r2SCAN predicts that Cs3KNa4Se4 in P-43m (remark: doubtful: the cell and its end members may not have kept one structure) has a ΔH_mix relative to KNaSe (F-43m) and CsNaSe (F-43m) of 6.283 meV/atom.